| Crystal | Symmetry | System | Functional | Remark | Result |
|---|---|---|---|---|---|
| Si-substituted AlAs (F-43m, 1.56% Si occupancy on the Al site, 3.4×10²⁰ cm⁻³) | - | neutral dopants arranged periodically, fixed undoped r2SCAN cell, without spin-orbit interaction | HSE06 on r2SCAN geometries | this method missed its lab check | calculated doping-induced band gap change between the host-like band edges -0.033 eV |
| thermal ALD of rhodium on Rh(100) with [RhCl(CO)2]2 as the precursor and SiH4 as the co-reactant | - | doses: 10 Pa for 2 s then 100 Pa for 10 s, with 5 s purges | a mean-field microkinetic model on r2SCAN+rVV10//rev-vdW-DF2 (worse than guessing on published processes) | this model missed its lab check; the model has no sink for the precursor's carbon, so any that stays limits growth; some by-products' volatility is assumed; unlimited, CVD-like growth from an endless supply of gas, with solid Rh2Si favoured; growth counts as unlimited only by its amount, and may be saturated | net growth per cycle (GPC) of Rh at 200 °C 35 atoms/nm² |
| germanium (100)-(2×1) surface with one SH group and one hydrogen atom per dimer and the groups lined up on one side of the row | - | band of the antisymmetric deformation of CH3 bonded to Si (6 modes per cell) at the reacting site after the step S-H* + SiMe3(NMe2) → S-SiMe3* + HNMe2, 1.3 nm² supercell | r2SCAN+rVV10 | not checked against measurements; the product may have lower forms | IR intensity per cell with the field normal to the surface 7.7 km/mol |
| the reaction Al(N(CH3)2)Br* → Al(N(CH3)2)* + Br* on Al-terminated D023-ZrAl3(110) | - | - | rev-vdW-DF2 | - | transition-state Al–Br bond length for the bond being broken 3.46 Å; magnitude of the imaginary vibrational wavenumber at the saddle point, slab kept rigid 47 cm^-1; net atomic Bader charges summed over the adsorbate in the transition state -1.21 e; ZPVE correction to the forward barrier height -0.02 eV |
| ordered Hf0.5Zr0.5O2 | Pc | Zr-site Al next to Hf-site Sc, polar orthorhombic phase, Hf and Zr in alternate (001) planes, charge -1, spin 1/2, about C1 symmetry, nucleus: Hf with 7 O at 2.02 to 2.28 Å, 3.22 Å from the atom with the most spin | DD-PBE0 on HSE06 geometries | this charge is never the stable one | Voronoi atomic spin population ρ -0.003 electrons |
| MgO with a hydroxylated (111) face carrying bridging OH at an areal density of 13.1 nm⁻² | - | Cl atom (bonded to B; accepting 2 H bonds from O; one of 3 alike) of intact adsorbed BCl3, adsorption density 1.09 nm⁻² | r2SCAN ΔSCF on r2SCAN+rVV10 geometries | not checked against measurements; a bond of the surface opens | Cl 2p3/2 core-level shift (CLS) from the line of Cl bound to B in gas-phase BCl3 -5.18 eV; initial-state component of the Cl 2p3/2 binding energy shift with respect to Cl bound to B in gaseous BCl3 -3.93 eV; final-state contribution to the Cl 2p3/2 core-level shift relative to Cl bonded to B in gas-phase BCl3 -1.25 eV |
| otherwise H-covered 4H-SiC(11-20) | - | reaction SiCl2(g) + CH3* → CH2(SiHCl2)* (insertion in a surface bond) at a surface Si atom, a neighbouring C bears H, 1.07 nm² cell | r2SCAN+rVV10 | not checked against measurements; a higher saddle may lie on the way | reaction barrier with respect to the adsorbed initial state 2.06 eV; saddle-point energy relative to the reactant asymptote 1.36 eV; activation barrier for the reverse reaction 3.28 eV; effective barrier (largest climb from any state to a later one along the reaction path) 2.06 eV |
| aqueous redox couple [WOF4(H2O)]⁻/[WF4(OH)(H2O)]⁻, written as [WOF4(H2O)]⁻ + H⁺ + e⁻ ⇌ [WF4(OH)(H2O)]⁻ | - | - | r2SCAN-D4/SMD//B3LYP-D4 with no outer waters | the same calculation in ωB97M-V/SMD missed its lab check; the method's mean absolute error on like measurements is 0.26 V | standard reduction potential on the SHE scale -1.16 V |